Simulation summary

At the DFT-r2SCAN level, a (001)-oriented tetragonal nickel diselenide surface in #141 (9.7 Å film) shows a N(E) within ~0.2 eV of EF of 0.531 states/eV per atom.

At the DFT-r2SCAN level, a (010)-oriented monoclinic NbVC surface in #12 (7.5 Å film) shows a N(E) within ~0.2 eV of EF of 0.635 states/eV per atom.

At the DFT-r2SCAN level, a (101)-oriented tetragonal U2N2Te surface in #139 (7.3 Å film) shows a N(E) within ~0.2 eV of EF of 0.473 states/eV per atom, a spin polarisation near the Fermi level of 100 % and a highest spin magnetic moment among all atomic sites of 2.051 μB.

At the DFT (LDA) level, a (11-20)-oriented rhombohedral NiAgAl3 surface in #160 (5.7 Å film) shows a N(E) within ~0.2 eV of EF of 0.631 states/eV per atom.

At the DFT-PBEsol level, tetragonal Ir2CuZn in #99 shows a N(E) within ~0.2 eV of EF of 0.724 states/eV per atom, a mean carrier speed at the Fermi energy of 3.585 10⁵ m/s, a Voigt–Reuss–Hill shear modulus of 100.2 GPa, an aggregate Young's modulus Y (VRH) of 260.9 GPa, a second-order elastic constant C11 of 425.8 GPa and a second-order elastic constant C12 of 127.9 GPa.

At the vdW-DF3-opt2 level, a (100)-oriented tetragonal CoNbGe2 surface in #129 (9.2 Å film) shows a N(E) within ~0.2 eV of EF of 0.633 states/eV per atom.

At the DFT-HSE06 level, a (100) film of LaPtAuAl2 (about 9 Å thick (on the ordered crystal's own axes)) shows a N(E) within ~0.2 eV of EF of 0.473 states/eV per atom.

At the rVV10 level, monoclinic MnSnS4 in #10 shows a N(E) within ~0.2 eV of EF of 0.174 states/eV per atom, a spin polarisation near the Fermi level of -17.52 %, a Voigt–Reuss–Hill shear modulus of 22.30 GPa, an aggregate Young's modulus Y (VRH) of 56.88 GPa, a highest spin magnetic moment among all atomic sites of 2.837 μB and a Poisson's ratio (Voigt–Reuss–Hill average) of 0.275.

According to DFT-HSE06, a (001)-oriented orthorhombic ScPtIn2 surface in #63 (7.6 Å film) has a N(E) within ~0.2 eV of EF of 0.436 states/eV per atom.

At the DFT-r2SCAN level, a (110)-oriented tetragonal Ca3CuN2O surface in #123 (4.9 Å film) shows a N(E) within ~0.2 eV of EF of 0.746 states/eV per atom.

At the HSEsol level, tetragonal MnIr4 in #87 (remark: not the ground state) shows a N(E) within ~0.2 eV of EF of 0.575 states/eV per atom, a spin polarisation near the Fermi level of 20.68 % and a highest spin magnetic moment among all atomic sites of 4.068 μB.

At the DFT-r2SCAN level, monoclinic Pt2AuZn6 in #12 shows a N(E) within ~0.2 eV of EF of 0.247 states/eV per atom.

At the TM level, trigonal Ru2CoNi3 in #156 shows a N(E) within ~0.2 eV of EF of 1.474 states/eV per atom, a spin polarisation near the Fermi level of -43.88 % and a highest spin magnetic moment among all atomic sites of 1.600 μB.

According to vdW-DF3-opt2, MgPtAs in F-43m has a N(E) within ~0.2 eV of EF of 0.429 states/eV per atom and a mean carrier speed at the Fermi energy of 7.048 10⁵ m/s.

At the DFT-r2SCAN level, tetragonal LaNiGe3 in #107 shows a N(E) within ~0.2 eV of EF of 0.232 states/eV per atom.

At the HSEsol level, a (11-20)-oriented trigonal TiWN2 surface in #156 (7.6 Å film) shows a N(E) within ~0.2 eV of EF of 0.297 states/eV per atom.

According to rev-vdW-DF2, an atomically thin sheet of trigonal TaSeTe in #156 (4 layers) has a N(E) within ~0.2 eV of EF of 0.650 states/eV per atom.

According to SG4, a (110)-oriented cubic ScZrIrAg surface in #216 (9.3 Å film) has a N(E) within ~0.2 eV of EF of 0.838 states/eV per atom.

At the DFT-r2SCAN level, a (010)-oriented orthorhombic NbCoAl surface in #62 (5.8 Å film) shows a N(E) within ~0.2 eV of EF of 0.753 states/eV per atom.

According to DFT-HSE06, a (101)-oriented tetragonal Ta3W2Ru surface in #123 (12.1 Å film) has a N(E) within ~0.2 eV of EF of 0.535 states/eV per atom.

At the DFT-r2SCAN level, a (110)-oriented cubic RuRhZnSn surface in #216 (8.7 Å film) (remark: doubtful) shows a N(E) within ~0.2 eV of EF of 0.564 states/eV per atom.

According to DFT-HSE06, a (0001) slab of Mg3La (about 8 Å thick, with Cd for the outermost La) (remark: doubtful) has a N(E) within ~0.2 eV of EF of 0.381 states/eV per atom.

At the vdW-DF level, a (001)-oriented cubic SrPdSi surface in #198 (6.5 Å film) shows a N(E) within ~0.2 eV of EF of 0.509 states/eV per atom.

At the DFT-PBEsol level, a (010) slab of La3Pd3Ge (about 9 Å thick (on the ordered crystal's own axes), with Sc for the outermost La) shows a N(E) within ~0.2 eV of EF of 0.770 states/eV per atom.

According to DFT-r2SCAN, the (010) surface of TiMoAl2 in Imm2 (6.3 Å film) (remark: doubtful: the average over energy may be far from the value at the Fermi level itself, and can even change the other way) has a N(E) within ~0.2 eV of EF of 0.713 states/eV per atom.

At the DFT-PBEsol level, a (100)-oriented tetragonal LaAg2Si2 surface in #139 (6.4 Å film) (remark: doubtful) shows a N(E) within ~0.2 eV of EF of 0.505 states/eV per atom.

According to PBEsol+SOC, cubic RuCoGaGe in #216 has a N(E) within ~0.2 eV of EF of 0.467 states/eV per atom.

According to DFT-HSE06, a (110)-oriented tetragonal MoRh4Pt4 surface in #139 (11.5 Å film) has a N(E) within ~0.2 eV of EF of 0.705 states/eV per atom.

At the DFT-HSE06 level, hexagonal Mg4IrRhGe2 in #187 shows a N(E) within ~0.2 eV of EF of 0.243 states/eV per atom.

At the r2SCAN+D3(BJ)-ATM level, the (010) surface of Sr2GeAsSb in P-1 (14.0 Å film) shows a N(E) within ~0.2 eV of EF of 0.093 states/eV per atom.

At the DFT-PBEsol level, Mg2NiAg in Fm-3m shows a N(E) within ~0.2 eV of EF of 0.430 states/eV per atom, a mean carrier speed at the Fermi energy of 7.961 10⁵ m/s, a Voigt–Reuss–Hill shear modulus of 31.92 GPa, an aggregate Young's modulus Y (VRH) of 84.97 GPa, a second-order elastic constant C11 of 99.60 GPa and a second-order elastic constant C12 of 76.03 GPa.

At the DFT-r2SCAN level, a (100)-oriented tetragonal CePtSi surface in #109 (6.1 Å film) shows a N(E) within ~0.2 eV of EF of 2.377 states/eV per atom.